Computed values

TiVSiGe [#47] (2/2 SL) was studied in revTPSS, where its density of states within about 0.4 eV of the Fermi energy equals 0.622 states/eV per atom. Within PBEsol, a nanosheet of CdSc₂Se₄ (parallel-stacked bilayer with Se directly above non-interfacial Se) is found to have an IP of 5.5 eV. Within r²SCAN+D3(BJ), a nanosheet of GeSe₂ (180°-twisted bilayer with Se directly above non-interfacial Se) is found to have an IP of 5.9 eV. K2TeCl6 [Fm-3m] was studied in LDA, where its formation energy per atom equals -1.5 eV/atom. In2MnAlO6 [P-6m2] (1 + 1 superlattice) was studied in RPBE, where its density of states within about 0.4 eV of the Fermi energy equals 0.088 states/eV per atom, its spin polarisation near the Fermi level equals -0.63 % and its largest local magnetic moment (spin contribution) equals 3.385 Bohr magnetons. Within PET-OMat-S+D3(BJ) (machine-learned potential), In₃GaTeSeS₂ [#156] (2/2 SL) is found to have a formation energy per atom of -0.5 eV/atom. Within PBEsol+D3(BJ), a nanosheet of InGaS₂ (bilayer, parallel stacking, S over S) (remark: doubtful) is found to have an electron affinity (EA) of 4.9 eV. Cu₂TaNbO₆ [#148] (1/1 SL) was studied in MACE-MPA-0 (machine-learned potential), where its formation energy per atom equals -2.0 eV/atom. Within PBEsol, TaNbAsP [Imm2] (3 + 3 superlattice) is found to have a mean bond length at the Ta site for 6-fold coordination of 2.563 angstrom. BaSrF₄ [#123] (1/1 SL) was studied in PET-MAD-S 1.6+D3(BJ) (machine-learned potential), where its modulus of rigidity (Hill average) equals 32.56 GPa and its Hill-averaged Young's modulus equals 84.12 GPa. HfZrGeSiS₂ [#25] (1/1 SL) was studied in PET-OMat-S (machine-learned potential), where its modulus of rigidity (Hill average) equals 84.30 GPa, its Hill-averaged Young's modulus equals 206.4 GPa and its maximum phonon frequency at Γ (simulation cell) equals 310.5 cm-1. HfZrCr₂C₂N₂ [#156] (1/1 SL) was studied in PBEsol (remark: not the ground state), where its formation energy per atom equals -0.4 eV/atom. Within r²SCAN+rVV10, a nanosheet of WS₂ is found to have a formation energy per atom of -0.9 eV/atom. PbHfN2 [Ima2] was studied in PBEsol, where its atomic volume equals 18 A^3/atom. InGaAl₂N₄ [#82] (1/1 SL) was studied in PBE, where its ρ equals 5.050 g/cc, its ⟨dNN⟩ equals 1.950 angstrom, its unit-cell parameter a equals 4.606 angstrom, its lattice parameter c equals 9.129 angstrom, its mean bond length at the Ga site for 4-fold coordination equals 1.996 angstrom and its mean bond length at the In site for 4-fold coordination equals 2.151 angstrom. Within PBEsol, Th₂SiGeTe₂ [#129] (2/2 SL) is found to have a formation energy per atom of -1.0 eV/atom. HfFeNi [#74] (1/1 SL) was studied in LDA (VWN), where its density of states within about 0.4 eV of the Fermi energy equals 1.138 states/eV per atom, its spin polarisation near the Fermi level equals -27.81 % and its largest local magnetic moment (spin contribution) equals 1.399 Bohr magnetons. WMoSe2S2 [P-6m2] (2 + 2 superlattice) was studied in rVV10, where its formation energy per atom equals -0.7 eV/atom. MnP-type RhSi was studied in RPBE (remark: doubtful: it includes the strain energy of another functional's geometry), where its formation energy per atom equals -0.7 eV/atom. Experimentally, RhSi (P213) has a formation enthalpy of -122.17 kJ/mol. Within PBE, PbHgSTe [#156] is found to have an atomic volume of 36 A^3/atom. Within PBE+D3(BJ), a nanosheet of VS₂ (bilayer, 180° twist, S above a hollow site) is found to have a unit-cell parameter a of 3.139 angstrom, a ⟨dNN⟩ of 2.341 angstrom, a height difference Δz between the highest and lowest atoms of 8.675 angstrom and a spacing d between monolayer centers in the bilayer of 5.690 angstrom. A nanosheet of SbBiSeTe₂ (bilayer, parallel stacking, Te over Te) was studied in HSE06, where its calculated band gap equals 0.9 eV. Within PBE, HfGeZr2O8 [P1] (1 + 1 superlattice) is found to have an electron effective mass of 2.89 m0. FeCoB₂ [#31] was studied in TPSS (remark: doubtful: it includes the strain energy of another functional's geometry), where its formation energy per atom equals -0.4 eV/atom.